Computed values

| Compound | System | Functional | Remark | Result |
|---|---|---|---|---|
| (0001) surface of 4H-SiC with every top-layer Si atom terminated by a single OH | O atom (bonded to C and Al; accepting 2 H bonds from O) of intact adsorbed AlMe2(OiPr), coverage 1.02 per nm² | r2SCAN+rVV10 | an idealized termination | interatomic distance between bonded O and C atoms 1.45 Å; interatomic distance between bonded O and Al atoms 1.79 Å; min. accepted H-bond length (H···A, donor O) 1.60 Å; height z (z = 0 at the top heavy atom of the adsorbate-free surface) 1.8 Å |
| amorphous HfO2 surface with OH at an areal density of 6.7 nm⁻² | O atom (bonded to C, and to Hf of the surface) of intact adsorbed Co(CO)3(NO), coverage 0.84 per nm² | r2SCAN+rVV10 | one small patch, and a learned potential made the glass | interatomic distance between bonded O and C atoms 1.14 Å; O–Hf(surf) bond length 2.73 Å; height z (z = 0 at the top heavy atom of the adsorbate-free surface) -1.4 Å |
| amorphous SiO2 surface with Si-CH3 species at an areal density of 4.1 nm⁻² | O atom (bonded to C and Hf; one of 4 alike) of intact adsorbed Hf(OEt)4, coverage 0.34 per nm² | r2SCAN+rVV10 | one small patch, and a learned potential made the glass | interatomic distance between bonded O and C atoms 1.40 Å; interatomic distance between bonded O and Hf atoms 1.93 Å; height z (z = 0 at the top heavy atom of the adsorbate-free surface) 2.6 Å |
| amorphous InGaZnO4 with 6.9 OH per nm² | O atom (in C6H14O2Ti; bonded to C and Ti; one of 2 alike) of the adsorbed product of the step O-H* + O-Ti(OiPr)3* → (O)2Ti(OiPr)2* + iPrOH (earlier: Ti(OiPr)4 binds at O-H and loses OiPr as iPrOH), coverage 0.86 per nm² | r2SCAN+rVV10 | one small patch, and a learned potential made the glass; the surface is metastable, as it has a lower form; the product may have lower forms | interatomic distance between bonded O and C atoms 1.42 Å; interatomic distance between bonded O and Ti atoms 1.81 Å; height z (z = 0 at the top heavy atom of the adsorbate-free surface) 2.3 Å |